We ran r2SCAN+U on Fe1 La1 O6 Sr1 Ti1 (F4̄3m, cubic) and found that its mean Bader charge (Sr) is 1.63 e, its mean Bader charge (La) is 2.19 e, its mean Bader charge (Fe) is 1.94 e, its mean Bader charge (Ti) is 2.36 e and its mean Bader charge (O) is -1.35 e.
When Ba2AlSnSe5 (Cmc21) is calculated with r2SCAN+rVV10, the electrons per atom (filled shells, Ba 5p) is 6.0, the band centre from the Fermi level (filled shells, Ba 5p) is -13.03 eV, the electrons per atom (filled shells, Al 3p) is 1.7, the electrons per atom (filled shells, Sn 5s) is 1.6, the band centre from the Fermi level (filled shells, Sn 5s) is -6.37 eV and the electrons per atom (filled shells, Sn 5p) is 1.9.
When Li2 Np1 O6 Tl1 (R3, rhombohedral) is calculated with r2SCAN shifted to the HSE06 gap, the refractive index at long wavelengths is 2.28, the electronic permittivity is 5.21, the refractive index at 589 nm is 2.42, the birefringence at long wavelengths is 0.003, the birefringence at 589 nm is 0.004 and the onset of direct absorption at 1 per μm is 2.74 eV.
We ran r2SCAN on Ga1 La3 Ru1 (Pnma, orthorhombic) and found that its quadrupole coupling size (Ga) is 9.56 MHz and its highest NQR line (Ga) is 5.04 MHz.
When VNi6Pt (P-6m2) is calculated with r2SCAN, the electrons per atom (filled shells, V 3d) is 3.9, the band centre from the Fermi level (filled shells, V 3d) is -2.60 eV, the electrons per atom (filled shells, Ni 3d) is 8.8, the band centre from the Fermi level (filled shells, Ni 3d) is -2.11 eV, the electrons per atom (filled shells, Pt 5d) is 9.0 and the band centre from the Fermi level (filled shells, Pt 5d) is -4.35 eV.
We ran r2SCAN on Cu2 Pd3 Sc1 (Cmmm, orthorhombic) and found that its mean Bader charge (Sc) is 1.63 e, its mean Bader charge (Pd) is -0.62 e and its mean Bader charge (Cu) is 0.11 e.
When B1 Br6 Y4 (C2/c, monoclinic) is calculated with r2SCAN+rVV10, the energy of formation is -1.76 eV/atom.
When Mn1 Si2 Ti1 (Pbam, orthorhombic) is calculated with r2SCAN, the bulk modulus is 156 GPa.
When Cu4 Pd1 Pt7 (P3̄m1, trigonal) is calculated with r2SCAN, the mean Bader charge (Pd) is 0.09 e, the mean Bader charge (Pt) is -0.22 e and the mean Bader charge (Cu) is 0.36 e.
When V2Co2Ir2ZnAl (P-4m2) is calculated with r2SCAN, the largest spin moment within a sphere is 1.63 μB, the mean spin splitting in the top 1 eV of filled states is 0.049 eV, the mean spin splitting in the bottom 1 eV of empty states is 0.039 eV, the largest spin polarisation of a current is 7 % and the best other order less best altermagnet is 0.6 meV per magnetic atom.
We ran r2SCAN+rVV10 on C₁₅H₁₁NO₄S (P1̄, triclinic) and found that its mean electron mass is 5.20 m_e.
When CoRh2Te2 (Ibam) is calculated with r2SCAN, the mean Bader charge (Co) is 0.11 e, the mean Bader charge (Rh) is -0.21 e and the mean Bader charge (Te) is 0.15 e.